{"compound": "LiInI4", "space_group": "P21/c", "method": "r2SCAN+rVV10", "elastic shear modulus [GPa]": 7, "elastic modulus [GPa]": 18}
{"compound": "orthorhombic Ca2SnS4", "space_group": "Cmcm, orthorhombic", "method": "r2SCAN+rVV10", "cell volume per atom [Å³/atom]": 26.9}
{"compound": "hexagonal RhSCl", "space_group": "P63mc, hexagonal", "method": "r²SCAN", "formation enthalpy [eV atom⁻¹]": -0.76}
{"compound": "NiAs-type manganese arsenide", "observed": "saturation moment per atom = 1.7 μB (NiAs type, 0 K)", "method": "r²SCAN", "total magnetic moment per atom [Bohr magnetons per atom]": 1.83}
{"compound": "orthorhombic La3Rh2Pt", "space_group": "Pnma, orthorhombic", "method": "r²SCAN", "formation enthalpy [eV atom⁻¹]": -0.93}
{"compound": "tetragonal LuFe4As2", "space_group": "P42/mnm, tetragonal", "system": "(100) facet", "method": "r²SCAN", "electron work function [eV]": 4.53}
{"compound": "orthorhombic Cr2ZnGe", "space_group": "Pmmn, orthorhombic", "method": "r²SCAN", "maximum on-site magnetic moment [Bohr magnetons]": 3.38, "saturation magnetization [T]": 0.00, "abs(P(EF)) [%]": 0.00, "magnetic energy difference ΔE = E_other − EFM (lowest-energy other order) [meV per magnetic atom]": -288}
{"compound": "FeSb3O6", "space_group": "Ia-3", "method": "r2SCAN+U+rVV10", "mass density [g/cm³]": 6.06, "decomposition energy (negative if stable) [meV atom⁻¹]": 377}
{"compound": "trigonal TaSn", "space_group": "P-3m1, trigonal", "method": "r²SCAN", "formation enthalpy [eV atom⁻¹]": 0.02}
{"compound": "FeSc2Te4", "space_group": "P2/m", "method": "r2SCAN+rVV10", "calculated band gap [eV]": 0.18}
{"compound": "trigonal TiCo5Bi", "space_group": "P3, trigonal", "method": "r²SCAN", "cell volume per atom [Å³/atom]": 14.1}
{"compound": "monoclinic Pd2O3 (palladium(III) oxide)", "space_group": "P2/m, monoclinic", "method": "r²SCAN", "total magnetic moment per atom [Bohr magnetons per atom]": 0.00}
{"compound": "rhombohedral NbWCo2", "space_group": "R3m, rhombohedral", "method": "r²SCAN", "remark": "the magnetic order is undecided", "maximum on-site magnetic moment [Bohr magnetons]": 1.86, "saturation magnetization [T]": 0.00, "abs(P(EF)) [%]": 2, "magnetic energy difference ΔE = E_other − EFM (lowest-energy other order) [meV per magnetic atom]": -12}
{"compound": "La4NiTi2N7", "space_group": "P42/mmc", "method": "r²SCAN", "formation enthalpy [eV atom⁻¹]": -1.53}
{"compound": "tetragonal GeRuO4", "space_group": "P-421m, tetragonal", "method": "r²SCAN", "maximum on-site magnetic moment [Bohr magnetons]": 0.93, "saturation magnetization [T]": 0.00, "abs(P(EF)) [%]": 0.00}
{"compound": "rhombohedral MnCr2VTe6", "space_group": "R-3, rhombohedral", "method": "r²SCAN", "cell volume per atom [Å³/atom]": 26.1}
{"compound": "luzonite-type InGa3As4", "system": "(210) facet", "method": "r2SCAN+rVV10", "specific surface energy [J/m2]": 0.97}
{"compound": "Pd2TiO6", "space_group": "Cmmm", "system": "(010) surface", "method": "r²SCAN", "specific surface energy [J/m2]": 1.06}
{"compound": "rhombohedral Y6RhO12", "space_group": "R-3, rhombohedral", "method": "r²SCAN", "K0 [GPa]": 153}
{"compound": "tetragonal Sc2Si2N4Se", "space_group": "P4/n, tetragonal", "method": "r2SCAN+rVV10", "mass density [g/cm³]": 3.45, "decomposition energy (negative if stable) [meV atom⁻¹]": 189, "cohesive energy (E_coh) [eV atom⁻¹]": 5.98}
{"compound": "monoclinic wolframite-type copper tungstate", "method": "r2SCAN+U+rVV10", "total magnetic moment per atom [Bohr magnetons per atom]": 0.00}
{"compound": "Sr3VO5", "space_group": "P1", "method": "r2SCAN+U", "formation enthalpy [eV atom⁻¹]": -3.00}
{"compound": "tetragonal Nb2FeCo", "space_group": "P4/nmm, tetragonal", "method": "r²SCAN", "remark": "the magnetic order is undecided", "maximum on-site magnetic moment [Bohr magnetons]": 2.67, "saturation magnetization [T]": 0.50, "abs(P(EF)) [%]": 29, "magnetic energy difference ΔE = E_other − EFM (lowest-energy other order) [meV per magnetic atom]": 2}
{"compound": "MnCoAl2", "space_group": "P42/mmc", "method": "r²SCAN", "maximum on-site magnetic moment [Bohr magnetons]": 3.12, "saturation magnetization [T]": 0.45, "abs(P(EF)) [%]": 47, "magnetic energy difference ΔE = E_other − EFM (lowest-energy other order) [meV per magnetic atom]": 54}